r²SCAN gives SnGe2SiS8 (P-4) (at the lattice parameters of SnGe2SiSe8) a threshold energy for strong absorption (10 per micrometer) of 2.898 eV, an optical reflectivity at a wavelength of 589 nm of 18.83 %, a RI at 589 nm of 2.533, an imaginary refractive index (589 nm) of 0.000, a RI at 193 nm of 2.283 and an imaginary refractive index (193 nm) of 1.437.
HSE predicts that BaGeAs2O8 (C2/m) (-0.8% biaxial strain in the (001) plane) has a threshold energy for strong absorption (10 per micrometer) of 6.438 eV, an optical reflectivity at a wavelength of 589 nm of 7.488 %, a RI at 589 nm of 1.754, an imaginary refractive index (589 nm) of 0.000, a RI at 193 nm of 2.105 and an imaginary refractive index (193 nm) of 0.149.
HSE gives Fr3NaBrCl3 (Amm2) a threshold energy for strong absorption (10 per micrometer) of 6.306 eV, an optical reflectivity at a wavelength of 589 nm of 5.435 %, a RI at 589 nm of 1.608, an imaginary refractive index (589 nm) of 0.000, a RI at 193 nm of 1.901 and an imaginary refractive index (193 nm) of 0.166.
r²SCAN gives InCuCa2O3S (P4/nmm) (at the lattice parameters of Sr2CuInO3S) a threshold energy for strong absorption (10 per micrometer) of 2.995 eV, an optical reflectivity at a wavelength of 589 nm of 17.16 %, a RI at 589 nm of 2.395, an imaginary refractive index (589 nm) of 0.195, a RI at 193 nm of 2.450 and an imaginary refractive index (193 nm) of 1.502.
sX-LDA gives BaSc2Te4O12 (P-1) a threshold energy for strong absorption (10 per micrometer) of 4.765 eV, an optical reflectivity at a wavelength of 589 nm of 10.72 %, a RI at 589 nm of 1.973, an imaginary refractive index (589 nm) of 0.000, a RI at 193 nm of 2.356 and an imaginary refractive index (193 nm) of 0.864.
r²SCAN gives M'-TaLuO4 (biaxial ε∥ = +0.75%, (010) plane) a threshold energy for strong absorption (10 per micrometer) of 5.053 eV, an optical reflectivity at a wavelength of 589 nm of 14.08 %, a RI at 589 nm of 2.201, an imaginary refractive index (589 nm) of 0.000, a RI at 193 nm of 2.474 and an imaginary refractive index (193 nm) of 0.960.
r²SCAN predicts that Mg2SrTe3 (P-3m1) has a threshold energy for strong absorption (10 per micrometer) of 3.044 eV, an optical reflectivity at a wavelength of 589 nm of 24.49 %, a RI at 589 nm of 2.959, an imaginary refractive index (589 nm) of 0.001, a RI at 193 nm of 1.585 and an imaginary refractive index (193 nm) of 2.356.
DD-RSH-CAM predicts that Ga2Al4P5As (P3m1) (-3% biaxial strain in the (0001) plane) has a threshold energy for strong absorption (10 per micrometer) of 3.897 eV, an optical reflectivity at a wavelength of 589 nm of 24.59 %, a RI at 589 nm of 2.967, an imaginary refractive index (589 nm) of 0.000, a RI at 193 nm of 2.230 and an imaginary refractive index (193 nm) of 3.117.